First-principles data

Ge1 Ir1 Pt1 (F-43m), neutral antisite Ge on the Pt sublattice, 24-site supercell, all Δμ = 0 relative to the elemental phases by HSE (remark: doubtful: it includes the strain energy of another functional's geometry) → defect formation enthalpy ΔH_f 1.93 eV
Ta2WSe4Te2 (P3m1), neutral Te vacancy (site 2 of 2), 36-atom cell, from the pure elements by HSE (remark: doubtful: it includes the strain energy of another functional's geometry) → defect formation enthalpy ΔH_f 2.37 eV